Simulation summary

Compound, Symmetry, Method, Remark, Energy of mixing from In4PAs3 and Al4PAs3 in the Pm structure [meV/atom]
ordered Al0.25In0.75P0.25As0.75, Pm, revPBE, doubtful: it includes the strain energy of another functional's geometry, 16.22